Simulation summary

Within r²SCAN, arsenic incorporated on the sulfur sublattice (As_S) (site 3 of 6) in trigonal Zn3Cd2MgS6 in P3m1, trigonal (1 in 24) (remark: doubtful) is found to have a substitution energy of 2.5 eV.
the rhombohedral ordered In0.5GaAl0.5O3(11-20) surface in R-3, rhombohedral (5.2 Å film) was studied in LDA, where its ionization energy equals 7.4 eV.
Experimentally, Sr2SiO4 (orthorhombic, Pnma) has a formation enthalpy of -2305 kJ/mol (298 K). monoclinic strontium orthosilicate in P21/m, monoclinic was studied in r²SCAN, where its formation energy equals -3.2 eV/atom.
A neutral molybdenum antisite on the tin site (Mo_Sn) in tetragonal Sn2Mo in I4/mcm, tetragonal (24-atom cell) was studied in HSE12, where its density of states within about 0.4 eV of the Fermi level equals 0.317 states/eV per atom.
Within GGA-PBEsol, a neutral silicon antisite on the tin site (Si_Sn) in orthorhombic SnSi5 in Cmc21, orthorhombic (36-atom cell) is found to have a density of states within about 0.4 eV of the Fermi level of 0.072 states/eV per atom.
rhombohedral Pb2ScLiO6 in R3, rhombohedral was studied in GGA-PBEsol, where its elastic constant C13 equals 62.31 GPa, its elastic constant C33 equals 152.3 GPa, its elastic constant C44 equals 51.65 GPa and its Poisson's ratio (Hill average) equals 0.285.
the tetragonal Fe5Ta4Sc(101) surface in P4/mmm, tetragonal (8.9 Å film) was studied in r²SCAN, where its density of states within about 0.2 eV of the Fermi level equals 0.719 states/eV per atom, its spin polarisation near the Fermi level equals 25.48 % and its largest spin moment on one atom equals 2.972 μB.
Within LDA, a neutral S vacancy (site 6 of 6) in CdZn7S6Te2 in P3m1 (48-atom cell, from the pure elements) (remark: doubtful: it includes the strain energy of another functional's geometry) is found to have a formation energy of 4.3 eV.
monoclinic BaI2O6 in C2/c, monoclinic was studied in HSE06, where its calculated widest gap near the Fermi level equals 5.099 eV and its calculated gap between filled and empty levels equals 5.099 eV.
Within r2SCAN+D4, Sb substituting for Cu in stannite Cu2HgSiTe4 in I-42m (1 in 8) is found to have a calculated gap between filled and empty levels of 0.000 eV.
triclinic ordered Ba2Zn0.75Hg0.25O3 in P1, triclinic was studied in r²SCAN, where its mean electron effective mass equals 0.68 m_e.
Within PET-MAD-S 1.6 (machine-learned potential), Mg2CdY3Cu3 in Amm2 is found to have a shear modulus (Hill average) of 26.42 GPa, a Young's modulus (Hill average) of 68.59 GPa, a highest zone-centre vibration of the computed cell of 256.8 cm⁻¹, an energy of mixing from MgYCu and CdYCu in the P-62m structure of -6.422 meV/atom, a Poisson's ratio (Hill average) of 0.298 and a longitudinal speed of sound in a polycrystal of 4.119 km/s.
Within r²SCAN, a neutral platinum antisite on the rhodium site (Pt_Rh) in trigonal Sn3PtRh2La3 in P31m, trigonal (27-atom cell) is found to have a mean outward shift of the defect site's first shell of neighbours of 0.025 Å and a largest shift of a host atom of 0.030 Å.
Neutral interstitial magnesium (Mg_i) in monoclinic ordered Mg1.5Cd0.5SnO3 in Pm, monoclinic (24-atom cell) was studied in sX-LDA, where its calculated widest gap near the Fermi level equals 0.694 eV and its calculated gap between filled and empty levels equals 0.694 eV.
Within TM, KNbO3 in P4mm is found to have a calculated widest gap near the Fermi level of 1.661 eV and a calculated gap between filled and empty levels of 1.661 eV.
the tetragonal Ag8Au(110) surface in I4/mmm, tetragonal (6.1 Å film) was studied in r²SCAN (remark: doubtful: the k-mesh, or the interpolation on it, may be too coarse), where its density of states within about 0.2 eV of the Fermi level equals 0.324 states/eV per atom.
the cubic In2Rh(111) surface in Fm-3m, cubic (10.9 Å film) was studied in LDA+SOC, where its calculated band gap equals 0.0 eV.
Within PET-OMat-S (machine-learned potential), lithium incorporated on the zinc sublattice (Li_Zn) in tetragonal ZnAgSrSi2 in I-4m2, tetragonal (1 in 5) is found to have a substitution energy of -0.3 eV.
Within r²SCAN, the cubic double perovskite BYNO(110) surface (5.9 Å film) is found to have a surface energy of 1.3 J/m2.
Within r²SCAN, orthorhombic NiSrSe2 in Cmcm, orthorhombic (remark: doubtful: the gap is so narrow that the bands may be crossed or inverted) is found to have a calculated band gap of 0.0 eV.
Within r2SCAN+D3(BJ)-ATM, a neutral antimony-site vacancy (V_Sb) (site 2 of 2) in hexagonal BaSb in P-62m, hexagonal (36-atom cell, Ba-rich) (remark: doubtful: it includes the strain energy of another functional's geometry) is found to have a formation energy of -0.6 eV.
Within r²SCAN, tellurium incorporated on the bromine sublattice (Te_Br) in tetragonal SnCs2Br2Cl4 in I4/mmm, tetragonal (1 in 8) is found to have a lattice constant a of 7.704 Å, a lattice constant c of 10.32 Å, a mean distance from the doped site to its nearest neighbour of 2.789 Å and a change in volume per atom of 1.158 %.
Within r²SCAN, the monoclinic Cu2Au5(001) surface in C2/c, monoclinic (10.8 Å film) (remark: doubtful: the cells may differ in a second way, such as a distortion that only some of them made, so their differences needn't come from the stated change) is found to have a mean distance to the nearest neighbour of 2.569 Å, a distance between the film's outermost nuclei of 9.686 Å and a shortest distance between two atoms of 2.490 Å.
the orthorhombic MgBa2AsSb(100) surface in Cmc21, orthorhombic (7.1 Å film) was studied in r²SCAN, where its calculated band gap equals 0.6 eV.
Within GGA-PBEsol, the rhombohedral ordered GaP0.2As0.6Sb0.2(11-20) surface in R3m, rhombohedral (8.1 Å film) is found to have a calculated band gap of 0.8 eV.
Within r²SCAN, the tetragonal NiCoFeMn(100) surface in I-4m2, tetragonal (5.2 Å film) is found to have a density of states within about 0.2 eV of the Fermi level of 0.842 states/eV per atom, a spin polarisation near the Fermi level of -60.31 % and a largest spin moment on one atom of 3.960 μB.
the cubic IrAsTe(001) surface in P213, cubic (6.2 Å film) was studied in GGA-PBEsol, where its calculated smallest direct gap equals 0.342 eV.
Within HSEsol, tetragonal PtMoTi2 in P4/mmm, tetragonal is found to have a density of states within about 0.4 eV of the Fermi level of 0.485 states/eV per atom.
Within HSE06, Nb6WAl in Pm-3 is found to have a density of states within about 0.4 eV of the Fermi level of 0.625 states/eV per atom.
Within r²SCAN, the orthorhombic Al2Co3B2(100) surface in Cmmm, orthorhombic (5.8 Å film) is found to have a calculated band gap of 0.0 eV.
the tetragonal Zn5Ag4Pd(101) surface in P4/mmm, tetragonal (9.1 Å film) was studied in LDA, where its density of states within about 0.2 eV of the Fermi level equals 0.323 states/eV per atom.
Silicon incorporated on the germanium sublattice (Si_Ge) in tetragonal La4Ge2As in I-42d, tetragonal (1 in 8) was studied in r²SCAN, where its lattice constant a equals 9.339 Å, its lattice constant c equals 9.317 Å, its mean distance from the doped site to its 8 nearest neighbours equals 3.224 Å and its change in volume per atom equals -0.164 %.